{"compound": "A-type La₂O₃", "system": "Y-N pair (YLa–NO), charge 0, spin 1/2, on the O site with 6 La at a mean 2.73 Å, about Cs symmetry, nucleus: Y with 6 O at 2.24 to 2.73 Å and 1 N at 2.69 Å, part of the defect, 2.69 Å from the atom with the most spin", "method": "PBEsol on HSE06 geometries", "Voronoi atomic spin population ρ [electrons]": -0.003}
{"compound": "ordered Hf₀.₅Zr₀.₅O₂", "space_group": "Pc, No. 7", "system": "W-F pair (WHf–FO), polar orthorhombic phase, Hf and Zr in alternate (001) planes, charge +1, spin 1, on the O site with 2 Hf and 1 Zr at a mean 2.11 Å, about C1 symmetry, nucleus: Hf with 7 O at 2.05 to 2.26 Å, 3.48 Å from the atom with the most spin", "method": "DD-PBE0 on HSE06 geometries", "Voronoi atomic spin population ρ [electrons]": 0.004}
{"compound": "4H-SiC", "system": "S dopant on a C site (SC), 4H polytype, charge +1, spin 1/2, on the hexagonal site of C, about Cs symmetry, nucleus: Si with 4 C at 1.88 to 1.90 Å, 2.72 Å from the atom with the most spin", "method": "DD-PBE0 on HSE06 geometries", "Voronoi atomic spin population ρ [electrons]": 0.056}
{"compound": "orthorhombic HfO₂", "space_group": "Pca2₁, No. 29", "system": "Mg-F pair (MgHf–FO), charge 0, spin 1/2, on the O site with 3 Hf at a mean 2.10 Å, about C1 symmetry, nucleus: F with 2 Hf at 2.10 to 2.22 Å and 1 Mg at 2.33 Å, part of the defect, 3.06 Å from the atom with the most spin", "method": "PBEsol on HSE06 geometries", "remark": "this charge is never the stable one; the electron may be partly the host's own", "Voronoi atomic spin population ρ [electrons]": 0.001}
{"compound": "wurtzite GaN", "space_group": "P63mc", "system": "F on N's site next to F on N's site, charge +1, spin 1/2, about C1 symmetry, nucleus: F with 2 Ga at 1.94 to 2.02 Å and 1 F at 2.22 Å, part of the defect, 4.18 Å from the atom with the most spin", "method": "HSE06", "remark": "this charge is never the stable one", "Voronoi atomic spin population ρ [electrons]": 0.001}
{"compound": "cubic Y2O3", "space_group": "Ia-3", "system": "Ge on Y's site next to a vacancy of O, charge 0, spin 1/2, on the Y site with 6 O at a mean 2.28 Å, about C1 symmetry, nucleus: Y with 5 O at 2.16 to 2.35 Å, 3.68 Å from the atom with the most spin", "method": "PBEsol on HSE06 geometries", "remark": "this charge is never the stable one", "Voronoi atomic spin population ρ [electrons]": 0.062}
{"compound": "alpha-Al₂O₃", "system": "vacancy-Hf pair (VO–HfAl), charge -2, spin 1/2, about C1 symmetry, nucleus: Al with 6 O at 1.79 to 2.00 Å, 3.0 Å from the atom with the most spin", "method": "DD-PBE0 on HSE06 geometries", "Voronoi atomic spin population ρ [electrons]": 0.004}
{"compound": "m-ZrO₂", "system": "Y-Sc pair (YZr–ScZr), charge -1, spin 1/2, about C1 symmetry, nucleus: Y with 7 O at 2.16 to 2.36 Å, part of the defect, 2.36 Å from the atom with the most spin", "method": "PBEsol on HSE06 geometries", "remark": "this charge is never the stable one", "Voronoi atomic spin population ρ [electrons]": -0.005}
{"compound": "cubic InP", "space_group": "F-43m, No. 216", "system": "Ga dopant on a P site (GaP), charge -1, spin 1/2, about C1 symmetry, nucleus: In with 1 Ga at 2.53 Å and 3 P at 2.57 to 2.61 Å, 2.53 Å from the atom with the most spin", "method": "HSE06", "Voronoi atomic spin population ρ [electrons]": 0.025, "spin-up minus spin-down s occupation in the atom's PAW sphere [electrons]": 0.003, "p-projected spin magnetization within the atom's PAW sphere [electrons]": 0.017, "Nd↑ − Nd↓ in the atom's PAW sphere [electrons]": 0.007}
{"compound": "2H-AlN", "system": "W dopant on an Al site (WAl), charge +1, spin 1, about C3v symmetry, nucleus: W with 5 N at 1.97 to 2.72 Å, part of the defect and with the most spin", "method": "HSE06", "Voronoi atomic spin population ρ [electrons]": 1.452, "spin-up minus spin-down s occupation in the atom's PAW sphere [electrons]": 0.091, "p-projected spin magnetization within the atom's PAW sphere [electrons]": 0.001, "Nd↑ − Nd↓ in the atom's PAW sphere [electrons]": 1.342}
{"compound": "Si-I", "system": "Te-Te pair (TeSi–TeSi), charge +1, spin 1/2, about C3v symmetry, nucleus: Si with 3 Si at 2.33 to 2.34 Å and 1 Te at 2.57 Å, with the most spin, mean of 3 alike", "method": "HSE06", "remark": "probably depends on the cell's size", "Voronoi atomic spin population ρ [electrons]": 0.085, "spin-up minus spin-down s occupation in the atom's PAW sphere [electrons]": 0.002, "p-projected spin magnetization within the atom's PAW sphere [electrons]": 0.028}
{"compound": "diamond-cubic Ge", "system": "H-Sn pair (Hᵢ–Sn_Ge), at the measured lattice, charge 0, spin 1/2, about C3v symmetry, nucleus: Ge with 4 Ge at 2.45 to 2.46 Å, 9.14 Å from the atom with the most spin, mean of 3 alike", "method": "DD-PBE0 on HSE06 geometries", "remark": "this charge is never the stable one; sensitive to the k-mesh", "Voronoi atomic spin population ρ [electrons]": 0.008}
{"compound": "rutile TiO₂", "system": "Mn dopant on a Ti site (MnTi), charge 0, spin 3/2, about D2h symmetry, nucleus: Mn with 6 O at 1.90 to 1.93 Å, part of the defect and with the most spin", "method": "PBEsol on HSE06 geometries", "Voronoi atomic spin population ρ [electrons]": 2.653}
{"compound": "beta-Ga2O3", "space_group": "C2/m", "system": "Mo on Ga's site, charge +1, spin 1, on the Ga site with 6 O at a mean 2.00 Å, about C1 symmetry, nucleus: Mo with 6 O at 1.94 to 2.11 Å, part of the defect and with the most spin", "method": "r2SCAN on HSE06 geometries", "Voronoi atomic spin population ρ [electrons]": 1.601}
{"compound": "zinc-blende Si₀.₅Ge₀.₅", "space_group": "F-43m, No. 216", "system": "Mn dopant on a Si site (MnSi), an ordered alloy, charge -1, spin 2, about Cs symmetry, nucleus: Si with 4 Ge at 2.37 to 2.41 Å, 3.95 Å from the atom with the most spin, mean of 2 alike", "method": "r2SCAN on HSE06 geometries", "remark": "may be spin-contaminated", "Voronoi atomic spin population ρ [electrons]": 0.014}
{"compound": "zircon-type HfSiO₄", "system": "Mn dopant on a Hf site (MnHf), charge 0, spin 3/2, about C2v symmetry, nucleus: Mn with 6 O at 1.91 to 2.11 Å, part of the defect and with the most spin", "method": "HSE06", "Voronoi atomic spin population ρ [electrons]": 3.144, "spin-up minus spin-down s occupation in the atom's PAW sphere [electrons]": 0.018, "p-projected spin magnetization within the atom's PAW sphere [electrons]": 0.029, "Nd↑ − Nd↓ in the atom's PAW sphere [electrons]": 3.090}